Simulation summary

With r2SCAN+D3(BJ)-ATM, we obtain for Ba3SnTi2O9 [P4/mmm, no. 123] (ε_biax = -1% in the (100) plane) a calculated bandgap energy of 2.24 eV.
Calculations on LuSi2TaO8 [I-4m2] with DFT (PBEsol) yield a m_e* of 1.81 m0.